DFT results

tetragonal Ga2MoO6 (P42/mnm, #136), Mg at an interstitial site
functional: r2SCAN meta-GGA
change of the cell's net moment with one Mg atom added: 0.00 μB

hexagonal GaZr4N3 (P63/mmc, #194), Mg at an interstitial site
functional: r2SCAN meta-GGA
change of the cell's net moment with one Mg atom added: 0.00 μB